crystal & symmetry & method & remark & heat of formation [eV atom⁻¹] \\
\hline
TiFe₃PtNi & Amm2, no. 38 & GGA-PBEsol & doubtful & -0.27 \\